Simulation summary

| formula | system | method | remark | result |
|---|---|---|---|---|
| a-Al2O3 (7.2 OH/nm²) | reaction O-H* + Hf(OiPr)4 → O-Hf(OiPr)3* + iPrOH (Hf(OiPr)4 = tetraisopropoxohafnium), 2.22 nm² cell | rev-vdW-DF2//r²SCAN+rVV10 | r2SCAN+rVV10 missed its lab check on barriers; a lower path may exist; one patch of a glass that a learned potential made; the slab has a lower form | ΔE‡ relative to the separated reactants -2.02 eV |
| a-SiO2 (4.1 OH/nm²) | reaction O-H* + TiI4 → O-TiI3* + HI at a full inhibitor layer of (dimethylamino)trimethylsilane (bound by SiMe3(NMe2) + H* → SiC3H9* + C2H7N; 2.8 per nm²), 1.45 nm² cell | ωB97M-V//r²SCAN+rVV10 | not checked against measurements; one patch of a glass that a learned potential made; the slab has a lower form | ΔE‡ relative to the separated reactants 1.71 eV; E_TS − E_IS, with the adsorbed state as initial state (IS) 2.27 eV; shift of the transition-state energy by the inhibitor, inhibited less uninhibited surface, each at its best site 2.01 eV; adsorbed-product state energy with respect to the isolated reactants 0.96 eV; E(separated products) − E(separated reactants) 1.07 eV |
| amorphous HfO2 with 6.7 OH per nm² | reaction O-H* + Hf(NMe2)4 → O-Hf(NMe2)3* + HNMe2 (Hf(NMe2)4 = tetrakis(dimethylamido)hafnium) at a full inhibitor layer of benzotriazole (bound by benzotriazole + OH* → C6H4N3* + H2O; 4.2 per nm²), less one molecule per cell,, 1.19 nm² cell | r²SCAN+rVV10 | a surface atom is drawn up, over an unknown barrier; an unconfirmed saddle; one patch of a glass that a learned potential made | partial charge of the reacting O atom at the transition state from Bader analysis -1.33 e; partial charge of the reacting H atom at the transition state from Bader analysis 0.57 e; partial charge of the reacting Hf atom at the transition state from Bader analysis 2.51 e; partial charge of the reacting N atom at the transition state from Bader analysis -1.24 e |
| bare Mo(110) | reaction MoCl5 → MoCl4* + Cl* at a full inhibitor layer of octylphosphonic acid (bound by OctPO3H2 → PC8H18O3* + ½ H2; 5.9 per nm²), 1.54 nm² cell | r²SCAN+rVV10 | not checked against measurements; from a constrained structure, not a true saddle | ΔE‡ relative to the separated reactants 6.78 eV |
| pristine Co(0001) | reaction [C4H9O3P]H* + MoCl5 → [C4H9O3P]MoCl4* + HCl at a full inhibitor layer of butylphosphonic acid (bound by BuPO3H2 → PC4H10O3* + ½ H2; 5.4 per nm²), 1.47 nm² cell | r²SCAN+rVV10 | not checked against measurements; from a constrained structure, not a true saddle; the adsorbed precursor is ionized, so this holds only at about one per cell | E_TS − E_IS, with the adsorbed state as initial state (IS) 4.21 eV |
| a-TiO2 (4.1 OH/nm²) | reaction O-H* + Mo(C6H6)2 → O-Mo(C6H6)(C6H6·H)*, 1.46 nm² cell, gas at 10 Pa | transition-state theory on optB88-vdW//r²SCAN+rVV10 | r2SCAN+rVV10 missed its lab check on sticking probabilities; a lower path may exist; an electron probably moves on adsorption; one patch of a glass that a learned potential made; the adsorbed molecule is an ion; the path was followed in a higher electronic state; with estimated vibrations | base-10 logarithm of the unimolecular rate constant from the adsorbed state in s⁻¹ at 250 °C -1.9 |
| TiN(111) ending in a complete oxygen layer at the would-be nitrogen sites, with every third O atom bonded to H | reaction O-H* + Hf(MeCp)2Me2 → O-Hf(MeCp)Me2* + MeCpH (Hf(MeCp)2Me2 = dimethylbis(methylcyclopentadienyl)hafnium), 1.62 nm² cell, gas at 10 Pa | transition-state theory on r²SCAN+rVV10 | this method missed its lab check on sticking probabilities; a higher saddle may lie on the way; an unconfirmed saddle; with estimated vibrations | log10 of the prefactor of the reaction from the adsorbed state in s⁻¹ at 250 °C 12.1; base-10 logarithm of the unimolecular rate constant from the adsorbed state in s⁻¹ at 250 °C -3.4 |
| hydroxyl-covered hexagonal La2O3(0001) (OH coverage 10.0 nm⁻²) | reaction [C4H9S]* + Hf(NMe2)4 → NMe2* + [C4H9S]Hf(NMe2)3 (Hf(NMe2)4 = tetrakis(dimethylamido)hafnium) at a full inhibitor layer of butanethiol (bound by BuSH + OH* → C4H9S* + H2O; 5.8 per nm²), 1.20 nm² cell, gas at 10 Pa | transition-state theory on ωB97M-V//r²SCAN+rVV10 | not checked against measurements; from a constrained structure, not a true saddle; the slab has a lower form; the surface has many forms, and lower ones may exist; with estimated vibrations | Arrhenius activation energy for reaction from the adsorbed state (250 °C) 9.06 eV; base-10 logarithm of the unimolecular rate constant from the adsorbed state in s⁻¹ at 250 °C -80.1; log10 of the reaction probability at 250 °C -93.6 |
| Si(100)-(2×1), with one OH and one H on each dimer, and every OH on the same side of the row | reaction Si-H* + MoCl5 → Si-Cl* + MoHCl4, 1.18 nm² cell | HSE06-D3(BJ)//r²SCAN+rVV10 | r2SCAN+rVV10 missed its lab check on barriers; a lower path may exist | ΔE‡ relative to the separated reactants -0.53 eV |
| Si0.5Ge0.5(100)-(2×1):H (1 H per dimer atom) | reaction Ge-H* + PH2(tBu) → Ge-PH2* + isobutane (PH2(tBu) = (tert-butyl)phosphine), 1.22 nm² cell, gas at 10 Pa | transition-state theory on rev-vdW-DF2//r²SCAN+rVV10 | this method missed its lab check on sticking probabilities; a lower path may exist; a structure isn't fully relaxed; one random arrangement of the alloy; with estimated vibrations | log₁₀ of the net reaction rate per surface site (s⁻¹) at 150 °C, side reactions ignored -28.1; log₁₀ of the net reaction rate per surface site (s⁻¹) at 250 °C, side reactions ignored -22.7; log₁₀ of the net reaction rate per surface site (s⁻¹) at 350 °C, side reactions ignored -19.1; log₁₀ of the net reaction rate per surface site (s⁻¹) at 450 °C, side reactions ignored -16.4 |
| OH-terminated disordered RuO2 layer on Ru(0001) at 3.8 OH/nm², modelling native ruthenium oxide | HfCl4 adsorbed on a full inhibitor layer of butanethiol (bound by BuSH + OH* → C4H9S* + H2O; 3.8 per nm²), 1.57 nm² cell | r²SCAN+rVV10 | not checked against measurements; includes a rearrangement of the surface; one patch of a glass that a learned potential made | energy change on adsorption of the intact molecule (negative if bound) -1.42 eV |
| Ge(100)-2×1:H, with a single H on every dimer atom | Mo(CO)6 adsorbed, 1.28 nm² cell, gas at 10 Pa | transition-state theory on r²SCAN+rVV10 | not checked against measurements | log10 θ_mol,eq (fractional, non-reactive) at 250 °C -9.2 |
| pristine W(110) | reaction [C3H4F3S]* + HfCl4 → Cl* + [C3H4F3S]HfCl3 at a full inhibitor layer of CF3C2H4SH (bound by CF3C2H4SH → C3H4SF3* + ½ H2; 6.1 per nm²), 1.48 nm² cell, gas at 10 Pa | transition-state theory on optB88-vdW//r²SCAN+rVV10 | not checked against measurements; a structure isn't fully relaxed; from a constrained structure, not a true saddle; the final products' energy is unknown; with estimated vibrations | log₁₀ of the net reaction rate per surface site (s⁻¹) at 150 °C, side reactions ignored -59.7; log₁₀ of the net reaction rate per surface site (s⁻¹) at 250 °C, side reactions ignored -48.5; log₁₀ of the net reaction rate per surface site (s⁻¹) at 350 °C, side reactions ignored -40.9 |
| amorphous WO3 with 4.1 OH per nm² (a model of tungsten's native oxide), carrying the product of O-H* + RuCp2 → O-Ru(C5H5)* + CpH | reaction Ru(C5H5)* + H2 → RuH* + CpH, 1.46 nm² cell, gas at 10 Pa | transition-state theory on HSE06-D3(BJ)//r²SCAN+rVV10 | not checked against measurements; its electronic state is in doubt; one patch of a glass that a learned potential made; the precursor's own reaction is doubtful; the product can fall back, so it assumes a further step that takes 1 s; with estimated vibrations | log₁₀ of the net reaction rate per surface site (s⁻¹) at 150 °C, side reactions ignored -13.4; log₁₀ of the net reaction rate per surface site (s⁻¹) at 250 °C, side reactions ignored -13.0; log₁₀ of the net reaction rate per surface site (s⁻¹) at 350 °C, side reactions ignored -12.8; log₁₀ of the net reaction rate per surface site (s⁻¹) at 450 °C, side reactions ignored -12.6 |
| wurtzite CoO(0001) with 5.7 bridging OH per nm² (a model of cobalt's native oxide) | reaction O-[C6H11]* + MoO2Cl2 → O-MoOCl2(O[C6H11])* at a full inhibitor layer of 3-hexyne (bound by hexyne + H* → C6H11*; 2.8 per nm²), less one molecule per cell,, 1.40 nm² cell | optB88-vdW//r²SCAN+rVV10 | not checked against measurements; other bonds change too; this method nearly closes the oxide's gap | adsorbed-product state energy with respect to the isolated reactants -1.75 eV |
| bare Ru(0001) | reaction [C4H9S]* + AlEt3 → Et* + [C4H9S]AlEt2 (AlEt3 = triethylaluminium) at a full inhibitor layer of butanethiol (bound by BuSH → C4H9S* + ½ H2; 5.7 per nm²), 1.57 nm² cell | rev-vdW-DF2//r²SCAN+rVV10 | not checked against measurements; from a constrained structure, not a true saddle | ΔE‡ relative to the separated reactants 3.12 eV; E_TS − E_IS, with the adsorbed state as initial state (IS) 3.60 eV |
| bare Cu(111) | reaction Ru(chd)(CO)3 → Ru(CO)3* + chd* (Ru(chd)(CO)3 = tricarbonyl(1,3-cyclohexadiene)ruthenium), 0.88 nm² cell, gas at 10 Pa | transition-state theory on optB88-vdW//r²SCAN+rVV10 | r2SCAN+rVV10 missed its lab check on sticking probabilities; a lower path may exist; a lower, reacted state exists; crowded by its periodic images | log10 of the reverse rate constant in s⁻¹ at 250 °C 6.5; log10 of the site-normalized forward reaction rate in s⁻¹ at 250 °C, treating the reaction as irreversible 4.1 |
| (0001)-oriented β-Si3N4 surface functionalized with chlorine at 6.0 atoms/nm² and NH at 6.0 groups/nm² | reaction N-H* + RuCp2 → N-Ru(C5H5)* + CpH (RuCp2 = bis(cyclopentadienyl)ruthenium), 1.50 nm² cell | r²SCAN+rVV10 | this method missed its lab check on barriers; a higher saddle may lie on the way | E_TS − E_IS, with the adsorbed state as initial state (IS) 4.89 eV; ΔE‡ relative to the separated reactants 4.45 eV |
| OH-terminated 4H-SiC(0001) (one OH per surface Si atom) | reaction O-H* + Mo(PhEt)2 → O-Mo(PhEt)(PhEt·H)* (Mo(PhEt)2 = bis(ethylbenzene)molybdenum), 0.98 nm² cell | r²SCAN+rVV10 | this method missed its lab check on barriers; a lower path may exist; crowded by its periodic images; on the hexagonally stacked one of this polytype's two terraces | ΔE‡ relative to the separated reactants 1.50 eV |
| bare Rh(111) | reaction [C6H5N]H* + Ru(EtCp)2 → [C6H5N]Ru(EtCp)* + EtCpH (Ru(EtCp)2 = bis(ethylcyclopentadienyl)ruthenium) at a full inhibitor layer of aniline (bound by aniline → C6H6N* + ½ H2; 3.0 per nm²), less one molecule per cell,, 0.99 nm² cell, gas at 10 Pa | transition-state theory on optB88-vdW//r²SCAN+rVV10 | not checked against measurements; an unconfirmed saddle; its electronic state is in doubt; r2SCAN+rVV10's magnetism here may be an artefact; with estimated vibrations | base-10 logarithm of the unimolecular rate constant from the adsorbed state in s⁻¹ at 250 °C -6.6 |